compound & symmetry & case & theory & remark & result \\
\hline
olivine-type Ca$_2$Se$_4$Si & - & vacancy on the Se sublattice, Wyckoff position 8d at (0.17, 0.54, 0.26), chemical potential limit that minimizes the defect formation energy & r²SCAN+rVV10 with HSE06 band edges & further charges may be stable & formation energy with Fermi level at valence band top (charge +2) -0.01 eV; formation energy with Fermi level at valence band top (charge +1) 1.01 eV; formation energy with Fermi level at valence band top (charge 0) 2.31 eV \\
cubic aluminum trifluoride & - & (110) facet, terminated by a half layer of F, with AlF beneath & r²SCAN & - & filled surface states above valence top 2.08 eV; tensile surface stress averaged over directions -1.1 N/m \\
GaNO$_2$Zn$_2$ & Cmc2$_1$ & Ni on the Zn site & r²SCAN with HSE06 band edges & further charges may be stable & zero phonon line (electron capture at charge +1) 1.46 eV; relaxation energy (electron capture at charge +1) 0.54 eV; mean phonon energy (electron capture at charge +1) 67 meV; lower bound on the Huang Rhys factor (electron capture at charge +1) 8.1; classical barrier to nonradiative capture (electron capture at charge +1) 0.38 eV; emission peak if radiative (electron capture at charge +1) 0.91 eV \\
La4SiO8 & Pnma & F on O's site, site 8d at 0.0 0.51 0.26 & r²SCAN with HSE06 band edges & - & emission width at 300 K (hole capture at charge 0) 0.60 eV \\
6H-ZnS & P63mc & Zn vacancy, site 2b at 1/3 2/3 0.83, in the growth that favours it most & r²SCAN with HSE06 band edges & further charges may be stable & formation energy with Fermi level at valence band top (charge +2) 1.67 eV; formation energy with Fermi level at valence band top (charge +1) 2.56 eV; formation energy with Fermi level at valence band top (charge 0) 2.77 eV; formation energy with Fermi level at valence band top (charge -1) 3.26 eV; formation energy with Fermi level at valence band top (charge -2) 4.47 eV \\
Ag$_2$CdGeS$_4$ & Pmn2$_1$ & migration of the Ag interstitial, ion charge: 1, path: the easiest & HSE06 on a learned potential's paths & - & migration barrier 0.22 eV \\
calcium tin oxide & R-3 & vacancy on the Ca sublattice & r²SCAN with HSE06 band edges & - & unpaired electrons (charge +2) 2; unpaired electrons (charge +1) 1; unpaired electrons (charge 0) 0.00; unpaired electrons (charge -1) 1; unpaired electrons (charge -2) 0.00 \\
BaSm$_2$PtO$_5$ (barium samarium platinum oxide) & P4/mbm & Mg on the Sm site & r²SCAN with HSE06 band edges & further charges may be stable & emission width at 300 K (electron capture at charge 0) 0.58 eV \\